First-principles data

Within r²SCAN+rVV10, magnesium telluride (MgTe) (#216) is found to have a shear modulus G of 13 GPa and a Young's modulus of 36 GPa.

Within r²SCAN, the (041) surface of Nb3Ni3Ga2 (Cmcm) (no spin) (remark: perhaps lowered by a distortion) is found to have a surface formation energy of 2.19 J/m².